DFT results

OsSi (osmium monosilicide) (No. 221), isolated 0.73 nm thick (100) slab, 5-atomic-layer slab with two Si-terminated surfaces by PBEsol on rescaled r2SCAN geometries (remark: a lower magnetic state may have been missed; functionals differ widely on its moments) -> highest atom-resolved magnetic moment 0.00 μB
Re (rhenium) (No. 194), isolated 0.22 nm thick (0001) slab, thickness of 1 atomic plane by RPBE on rescaled r2SCAN geometries (remark: the relaxation wasn't fully converged) -> highest atom-resolved magnetic moment 0.83 μB, summed site magnetic moments Σm_i per 1-atom cell 0.83 μB
Ru (ruthenium) (No. 194), (0001) cleavage through a layer of substitutional Zn on Ru sites, 1 Zn per 4 primitive in-plane unit cells (planar density 3.95 × 10¹⁴ cm⁻²), electrically neutral cell, fracture plane between layers initially 2.13 Å apart by DFT (r2SCAN) (remark: r2SCAN probably overstates the clean faces' magnetism) -> maximum local magnetic moment at a rigid opening of 0.45 Å 0.51 μB, maximum local magnetic moment at a rigid opening of 0.55 Å 0.53 μB, maximum local magnetic moment at a rigid opening of 0.65 Å 0.53 μB, maximum local magnetic moment at a rigid opening of 0.9 Å 0.53 μB, maximum local magnetic moment at a rigid opening of 1.4 Å 0.54 μB, maximum local magnetic moment at a rigid opening of 2.2 Å 0.57 μB
Ni (Fm-3m), free-standing 0.87 nm diameter [110] nanowire, 14 atoms per repeat by r2SCAN on rescaled PBEsol geometries -> highest atom-resolved magnetic moment 0.86 μB, minimum local magnetic moment (negative if antiparallel to the largest) 0.76 μB, summed site magnetic moments Σm_i per 14-atom cell 11.52 μB
Cu2Al3 (No. 164), isolated 2.99 nm thick (0001) slab, 30-atomic-layer slab, Al-terminated on both sides, unrelaxed spacing of 0.95 Å to the subsurface Cu layer by DFT (r2SCAN) (remark: magnetic here, unlike the bulk, perhaps spuriously; another spin state competes) -> highest atom-resolved magnetic moment 0.06 μB, minimum local magnetic moment (negative if antiparallel to the largest) 0.00 μB, summed site magnetic moments Σm_i per 30-atom cell 0.20 μB
HfN (hafnium nitride) (No. 225), isolated [110] nanowire with a diameter of 1.05 nm, made, 24-atom Hf12N12 repeat unit by RPBE on rescaled r2SCAN geometries -> highest atom-resolved magnetic moment 0.29 μB, minimum local magnetic moment (negative if antiparallel to the largest) -0.02 μB, summed site magnetic moments Σm_i per 24-atom cell 0.59 μB
TaAs (tantalum arsenide) (No. 109), isolated 0.59 nm thick (001) slab, 4 atomic planes, different top and bottom terminations (top: Ta), ordered array of 8.4 H adatoms per nm² on the upper surface by DFT (r2SCAN) (remark: magnetic here, unlike the bulk, perhaps spuriously; functionals differ widely on its moments) -> highest atom-resolved magnetic moment 0.34 μB, minimum local magnetic moment (negative if antiparallel to the largest) -0.01 μB, summed site magnetic moments Σm_i per 5-atom cell 0.40 μB
Mo2N (dimolybdenum nitride) (No. 141), isolated 0.21 nm thick (100) slab, thickness of 1 atomic plane by PBEsol on rescaled r2SCAN geometries -> highest atom-resolved magnetic moment 1.52 μB, minimum local magnetic moment (negative if antiparallel to the largest) -1.52 μB, summed site magnetic moments Σm_i per 6-atom cell 0.00 μB